r2SCAN predicts that the (100) surface of Fe5Pt5Pd2 (C2/m) (6.0 Å film) has a calculated E_gap of 0.00 eV.
HISS gives the Li3SbNi2O6(010) surface (C2/m, no. 12) (t_film = 13.4 Å) a calculated E_gap of 4.81 eV.